Calculated properties

| Crystal | Symmetry | Case | Method | Remark | Defect formation energy [eV] |
|---|---|---|---|---|---|
| hcp Ru | P63/mmc | Va_Ru^×, 36-atom supercell, elemental reference states | PET-OMAD-S (machine-learned potential) | - | 2.95 |
| TiCrN2 | P4/mmm | Va_N^× (next to 2 Cr and 4 Ti), 32-atom supercell, elemental reference states | rSCAN | doubtful: it includes the strain energy of another functional's geometry | 2.61 |
| Ga4AlP3As2 | Cm | Va_P^× (next to 2 Al and 2 Ga), 30-atom supercell, elemental reference states | DFT (LDA) | doubtful: it includes the strain energy of another functional's geometry | 4.10 |
| Sc2BC2 | I4/mmm | He_i^×, 25-atom supercell, elemental reference states | DFT (r2SCAN) | - | 1.95 |
| YSc5N6 | P-3m1 | Va_N^× (site 3 of 3), 36-atom supercell, elemental reference states | DFT (r2SCAN) | - | 3.75 |
| GaAlP2 | P3m1 | Va_Ga^× (site 1 of 3), 36-atom supercell, elemental reference states | DFT (LDA) | doubtful | 4.39 |
| WVS2Se2 | P3m1 | S_V^×, 24-atom supercell, elemental reference states | r2SCAN+rVV10 | doubtful: it includes the strain energy of another functional's geometry | 5.27 |
| GaAlNAs | P3m1 | Al_Ga^×, 36-atom supercell, elemental reference states | DFT (r2SCAN) | - | -1.23 |
| Sc3Al2N5 | C2/m | Al_Sc^× (site 1 of 2), 30-atom supercell, elemental reference states | DFT-PBE | doubtful: it includes the strain energy of another functional's geometry | 1.48 |
| Sc5InN6 | C2/m | Va_N^× (next to 2 In and 4 Sc), 36-atom supercell, elemental reference states | PET-OMAD-S (machine-learned potential) | - | 2.53 |
| SiO2 | P1 | Va_O^× (site 5 of 8), O-rich case, periodic cell with 24 atoms | DFT (LDA) | doubtful: it includes the strain energy of another functional's geometry | 6.13 |
| Mg14AgSb | P-6m2 | neutral Sb-on-Mg antisite (next to 2 Ag and 10 Mg), 32-atom cell, from the pure elements | DFT (LDA) | doubtful: it includes the strain energy of another functional's geometry | -0.39 |
| Ge3Si7 | Cm | neutral Ge-on-Si antisite (site 7 of 7), 30-atom cell, Si-rich | DFT-PBE | - | -0.02 |
| MgZn2O3 | P21 | Va_Mg^×, 24-atom supercell, elemental reference states | DFT-PBE | - | 7.94 |
| rocksalt AgCl | - | Va_Cl^×, Ag-rich case, periodic cell with 32 atoms | DFT-PBEsol | - | 0.59 |
| InGaAs2 | Amm2 | Va_Ga^× (site 2 of 2), 32-atom supercell, elemental reference states | vdW-DF-cx | doubtful: it includes the strain energy of another functional's geometry | 2.94 |